{"formula": "orthorhombic Bi2SrBa3S", "sg": "Immm, No. 71", "xc": "r2SCAN meta-GGA", "atomic volume [Å^3/atom]": 42.8}